Simulation summary

K2 Pb1 Se4 Zr1 in No. 10, Sr atom occupying a K lattice site (Sr$_{K}$) (site 1 of 2), site fraction 1/8 by r²SCAN => energy of substitution -0.55 eV
Fe4Pd4Ni in I4/mmm, (001) surface, 3.6 Å film by HISS (remark: doubtful: the run may have ended in a false, metastable or unconverged electronic or spin state) => WF 4.48 eV
Hf2TiS2Se4 in C2/m, sheet, 1 layer by r2SCAN+SOC (remark: doubtful: it includes the strain energy of another functional's geometry) => formation energy from the elements -1.53 eV/atom
TiCoAgAl in P4mm, (110) surface, 16.1 Å film by HSE (remark: doubtful: it includes the strain energy of another functional's geometry) => E$_{surf}$ 1.32 J/m^2
In2Al2AsSb3 in Cm, P substituting for As (next to 3 Al and 1 In), 1 in 6 by PBE0 => theoretical maximum gap around the Fermi energy 0.823 eV, theoretical energy of the lowest unoccupied state relative to the highest occupied state 0.823 eV
Cl2 Li1 Rb1 (100) surface in No. 63, 4.1 Å thick film by HSE => VBM depth below vacuum 7.53 eV
Ca1 Fe1 Ir1 P2 in No. 119, neutral P monovacancy (V$_{P}$), 25-atom supercell, referenced to the pure elements by LDA (remark: doubtful: it includes the strain energy of another functional's geometry) => energy of formation 3.34 eV
Rh8 W1 (110) surface in No. 139, 11.4 Å thick film by HSE => theoretical band gap 0.00 eV
Ag2 Ge1 S1 Te2 in No. 36 by GGA-PBEsol => atomic volume 27.0 Å³/atom
B1 Co3 Fe1 Y1 in No. 191, C atom occupying a B lattice site (C$_{B}$), site fraction 1/6 by r²SCAN => energy of substitution 0.89 eV
Cd2 Hg1 S2 Te1 (100) surface in No. 119, 8.6 Å thick film by HSE => E$_{surf}$ 0.23 J/m^2
C1 Hf1 N2 Nb3 (010) surface in No. 44, 11.1 Å thick film by GGA-PBEsol => E$_{surf}$ 1.87 J/m^2
MnNiSe2 in P-3m1, (10-10) surface, 6.3 Å film by r²SCAN => magnetization M 1.47 Bohr magnetons per atom
Mo3 N4 Ta2 W1 in No. 99 by MACE-MPA-0 (machine-learned potential) => elastic stiffness constant C$_{44}$ 56.17 GPa, ν$_H$ 0.367, polycrystalline P-wave velocity 5.852 km s⁻¹, transverse acoustic velocity v$_T$ in polycrystalline form 2.682 km s⁻¹, Debye temperature (elastic) 396.4 K
I3 Y2 in No. 12, neutral I monovacancy (V$_{I}$) (site 3 of 3), supercell of 30 atoms by MS0 => net spin magnetic moment per cell 1 μB, maximum site-projected spin moment 0.183 μB
Hf3 S3 Se7 Ta2 in No. 156, Cl atom occupying a Se lattice site (Cl$_{Se}$) (site 4 of 7), site fraction 1/21 by r2SCAN+D3(BJ) => energy of substitution -0.58 eV